First-principles data

Calculations on the O 1s XPS peak of brownmillerite Sr2In2O5 with hybrid DFT (HSE06) yield a binding energy below the valence band edge of 527.18 eV.
With r2SCAN + SOC, we obtain for electrons in CuAlTe2 (I-42d) a maximum power factor divided by relaxation time at 300 K of 28 ×10¹⁰ W/(m K² s), a maximum power factor divided by relaxation time at 600 K of 80 ×10¹⁰ W/(m K² s) and a maximum power factor divided by relaxation time at 900 K of 130 ×10¹⁰ W/(m K² s).